Calculated properties

With DFT-HSE06, we obtain for a Ta(Zr) center (site 1 of 2) in Co3ZrB2 (R-3m) (1-in-6 replacement) a density of states within about 0.4 eV of the Fermi energy of 0.282 states/eV per atom. With optPBE-vdW, we obtain for an Al(Zn) center (next to 1 Ni, 7 Rh and 6 Zn) in Zn3NiRh2 (P-3m1) (1-in-18 replacement) a density of states within about 0.4 eV of the Fermi energy of 0.449 states/eV per atom. With DFT-HSE06, we obtain for a P(Se) center (site 3 of 3) in AuY6Se5 (C2/m) (x_P = 20%) a density of states within about 0.4 eV of the Fermi energy of 0.337 states/eV per atom. With mBEEF, we obtain for a neutral Mg(Mn) center in Pd3MnMg2 (P-3m1) (36-atom host supercell) (remark: not the ground state) a density of states within about 0.4 eV of the Fermi energy of 0.395 states/eV per atom, a spin polarization near the Fermi level of -13.65 %, a total spin moment per cell of 23.49 Bohr magnetons and a maximum site-projected spin moment of 4.222 Bohr magnetons. With r2SCAN+rVV10, we obtain for a neutral Sn vacancy (site 2 of 2) in a sheet of NbSn3S8 (36-atom cell) a density of states within about 0.4 eV of the Fermi energy of 0.305 states/eV per atom. With DFT (LDA), we obtain for Ga substituting for Al (next to 3 Ag and 9 Al) in AgCuAl2 (P3m1) (1 in 18) a density of states within about 0.4 eV of the Fermi energy of 0.296 states/eV per atom. With DFT-r2SCAN, we obtain for Al9Ni2 (P2_1/c) a density of states within about 0.4 eV of the Fermi energy of 0.314 states/eV per atom. Calculations on FeCrCoO4 (Imma) with DFT-PBEsol (remark: not the ground state) yield a density of states within about 0.4 eV of the Fermi energy of 0.614 states/eV per atom, a spin polarization near the Fermi level of -41.06 % and a maximum site-projected spin moment of 3.309 Bohr magnetons. With DFT-PBEsol, we obtain for a Ge(Al) center (14-fold site) in Al3V2 (C2/m) (x_Ge = 5.56%) (remark: doubtful: the average over energy may be far from the value at the Fermi level itself, and can even change the other way) a density of states within about 0.4 eV of the Fermi energy of 0.488 states/eV per atom. Calculations on an Ag(Ta) center in MoTaN (P4/nmm) (1-in-8 replacement) with r2SCAN+SOC yield a density of states within about 0.4 eV of the Fermi energy of 0.301 states/eV per atom. Calculations on La5Cu4P4O4Cl2 (I4/mmm) with DFT-PBEsol yield a density of states within about 0.4 eV of the Fermi energy of 0.169 states/eV per atom. With DFT-HSE06, we obtain for Al16Ir7Ti6 (Fm-3m) (remark: doubtful) a density of states within about 0.4 eV of the Fermi energy of 0.406 states/eV per atom. With DFT-PBEsol, we obtain for Ga4CoCa (P2_1/m) a density of states within about 0.4 eV of the Fermi energy of 0.518 states/eV per atom. With optB86b-vdW, we obtain for Rh17AgW6 (C2) a density of states within about 0.4 eV of the Fermi energy of 0.726 states/eV per atom. Calculations on a neutral Y vacancy (next to 4 Mg and 8 Y) in CaMgY2 (P4mm) (32-atom cell) with DFT-PBEsol yield a density of states within about 0.4 eV of the Fermi energy of 1.310 states/eV per atom. With r2SCAN+SOC, we obtain for Ru2YBP (Cmcm) a density of states within about 0.4 eV of the Fermi energy of 0.500 states/eV per atom. With r2SCAN+rVV10, we obtain for orthorhombic W2C a density of states within about 0.4 eV of the Fermi energy of 0.456 states/eV per atom. Calculations on As substituting for Ti (next to 10 Pd and 4 Ti) in Ti3Pd5 (P4/mmm) (16.7% As) with DFT-PBEsol yield a density of states within about 0.4 eV of the Fermi energy of 0.759 states/eV per atom. Calculations on Cd2Zn2Ca3 (Immm) with BEEF-vdW yield a density of states within about 0.4 eV of the Fermi energy of 0.693 states/eV per atom and a ΔE_mix vs. Immm Ca3Zn4 and Immm Ca3Cd4 of 0.916 meV atom⁻¹. With r2SCAN+SOC, we obtain for a W(Hf) center in Al4ZnNi2Hf (I4/mmm) (1-in-4 replacement) a density of states within about 0.4 eV of the Fermi energy of 0.311 states/eV per atom. With DFT-r2SCAN, we obtain for Sc5Se8 (C2/m) a density of states within about 0.4 eV of the Fermi energy of 0.343 states/eV per atom. With DFT-HSE06, we obtain for Cr substituting for Mo in Mo3Al2C (P4132) (1 in 12) a density of states within about 0.4 eV of the Fermi energy of 0.408 states/eV per atom, a spin polarization near the Fermi level of 4.90 %, a total spin moment per cell of 3.05 Bohr magnetons and a maximum site-projected spin moment of 2.660 Bohr magnetons. Calculations on Ru2CaSiP (Fmm2) with DFT-PBEsol yield a density of states within about 0.4 eV of the Fermi energy of 0.456 states/eV per atom. With MS-B86bl, we obtain for a Pb(Ge) center in Cd2BaLi2Ge2 (R-3m) (1-in-8 replacement) a density of states within about 0.4 eV of the Fermi energy of 0.253 states/eV per atom.